Calculated properties

## Ti6NiRh intermetallic in I4/mmm
DFT (r2SCAN) results
remark: metallic, and in good metals electrons carry most of the heat
K/G: 2.27
longitudinal sound velocity: 6.15 km s⁻¹
shear-wave speed c_s: 3.24 km s⁻¹
mean sound speed: 3.63 km s⁻¹
Debye temperature: 433 K
glass limit of κ_lat: 1.1 W m⁻¹ K⁻¹